Calculated properties

| compound | symmetry | system | theory | result |
|---|---|---|---|---|
| Cu4In3GaO8 | P2/m | +3% uniaxial strain along [100] | PBEsol | average electron effective mass 0.48 m₀ |
| Ga3AlAs3Sb | Pm | - | GFN1-xTB (tight binding) | K0 58 GPa |
| HfZrN2 | C2/m | -3.6% uniaxial strain along [010] | CHGNet 0.3.0 (machine-learned potential) | volume 12 Å3/atom |
| HfNCl | - | sheet | revPBE | ionisation energy 6.7 eV |